DFT results

Crystal	Space group	Case	Theory	Change in volume [%]
AlB2-type ScB2	P6/mmm	at 20 GPa	GGA-PBEsol	-8.177
tetragonal Sr2ZnN2	No. 139	at 20 GPa	GGA-PBEsol	-16.99
chalcopyrite CuInTe2	-	at 3 GPa	GGA-PBEsol	-5.009
cooperite (PtS)	-	at 4 GPa	r²SCAN	-2.740
K2NiF4-type Ba2SnO4	-	at 4.5 GPa	GGA-PBEsol	-3.660
hexagonal close-packed Zr	-	at 1.5 GPa	GGA-PBEsol	-1.493
rhombohedral KYS2	No. 166	at 6 GPa	GGA-PBEsol	-9.606
YAlN2	P3m1	at 3 GPa	GGA-PBEsol	-2.069